DFT results

We ran the Bethe-Salpeter equation for an X-ray absorption spectrum (on r²SCAN's bands) on BF₄NO₂ in P1 and found that its Bethe–Salpeter N 1s photoabsorption cross section at the lowest-energy peak is 15.322 Mb.
When F₅H₄NO₂ in C2 is calculated with the Bethe-Salpeter equation for an X-ray absorption spectrum (on r²SCAN's bands), the Bethe–Salpeter N 1s photoabsorption cross section at the lowest-energy peak is 14.814 Mb.
We ran the Bethe-Salpeter equation for an X-ray absorption spectrum (on r²SCAN's bands) on prussic acid (HCN) in Imm2 and found that its Bethe–Salpeter N 1s photoabsorption cross section at the lowest-energy peak is 10.543 Mb.
When nitrosyl fluoride (NOF) in Pmn2₁ is calculated with the Bethe-Salpeter equation for an X-ray absorption spectrum (on r²SCAN's bands), the Bethe–Salpeter N 1s photoabsorption cross section at the lowest-energy peak is 8.661 Mb.
We ran the Bethe-Salpeter equation for an X-ray absorption spectrum (on r²SCAN's bands) on (NO2)H3F4 in Cm and found that its Bethe–Salpeter N 1s photoabsorption cross section at the lowest-energy peak is 15.553 Mb.
When hydronium nitrate ((H₃O)NO₃) in R3 is calculated with the Bethe-Salpeter equation for an X-ray absorption spectrum (on r²SCAN's bands), the Bethe–Salpeter N 1s photoabsorption cross section at the lowest-energy peak is 7.352 Mb.
When F₆H₃N in P1 is calculated with the Bethe-Salpeter equation for an X-ray absorption spectrum (on r²SCAN's bands), the Bethe–Salpeter N 1s photoabsorption cross section at the lowest-energy peak is 24.625 Mb.